First-principles data

Within DFT (r2SCAN), Y3Cu4Si4 [#71] is found to have a field gradient Vzz (Cu) of -2.04 ×10²¹ V/m², a field gradient's asymmetry (Cu) of 0.61, a quadrupole coupling size (Cu) of 10.8 MHz and a highest NQR line (Cu) of 5.75 MHz. Hf2ZrV9 [#166] was studied in DFT (r2SCAN), where its states at the Fermi level equals 1.13 per eV per atom. CeRu3Si2 [#191] was studied in DFT (r2SCAN), where its interband ε2 (3 eV) equals 15 and its interband ε2 (5 eV) equals 7.7. IrIn6Bi2 [#38] was studied in r2SCAN+rVV10, where its nearest neighbours (Ir–In) equals 2.76 Å and its nearest neighbours (In–Bi) equals 3.02 Å. Cu5PdCl12 [P-1] was studied in r2SCAN+rVV10 shifted to the HSE06 gap, where its refractive index at long wavelengths equals 2.04, its electronic permittivity equals 4.15, its refractive index at 589 nm equals 2.18, its birefringence at long wavelengths equals 0.419, its birefringence at 589 nm equals 0.534 and its onset of direct absorption at 1 per μm equals 2.43 eV. Ag2TeSe3 [#71] was studied in DFT (r2SCAN), where its colour CIELAB (L*) equals 86, its colour CIELAB (a*) equals -2, its colour CIELAB (b*) equals 0.00 and its colour CIELAB (C*) equals 2. Within r2SCAN+U+rVV10 shifted to the HSE06 gap, K2NaVBr6 [#225] is found to have a refractive index at long wavelengths of 1.82, an electronic permittivity of 3.31, a refractive index at 589 nm of 1.89, an onset of direct absorption at 1 per μm of 2.65 eV, a computed onset above band gap of 0.03 eV and an onset of direct absorption at 10 per μm of 3.22 eV. Within r2SCAN+rVV10, InNb4Te4Se4 [#160] is found to have a bulk over shear modulus of 3.31, a longitudinal sound speed of 3.54 km/s, a transverse sound speed of 1.64 km/s, a mean sound speed of 1.85 km/s, a Debye temperature of 185 K and a minimum lattice thermal conductivity of 0.43 W/(m K). Sc3AgAl3Si2 [#189] was studied in DFT (r2SCAN), where its field gradient Vzz (Sc) equals 0.95 ×10²¹ V/m², its field gradient's asymmetry (Sc) equals 0.23, its quadrupole coupling size (Sc) equals 5.07 MHz, its highest NQR line (Sc) equals 1.08 MHz, its field gradient Vzz (Ag) equals -3.14 ×10²¹ V/m² and its field gradient's asymmetry (Ag) equals 0.00. Within DFT (r2SCAN), MgSiF6 [R-3] is found to have a mean Bader charge (Mg) of 1.82 e, a mean Bader charge (Si) of 3.43 e and a mean Bader charge (F) of -0.87 e. C8H16Cl2N4O2 [#4] was studied in hybrid DFT (HSE06), where its computed least direct gap equals 4.81 eV and its computed band gap with spin-orbit coupling equals 4.77 eV. EuHP4O12 [#2] was studied in DFT (r2SCAN), where its field gradient Vzz (H) equals 2.96 ×10²¹ V/m², its field gradient's asymmetry (H) equals 0.11, its quadrupole coupling size (H) equals 0.205 MHz and its highest NQR line (H) equals 0.159 MHz.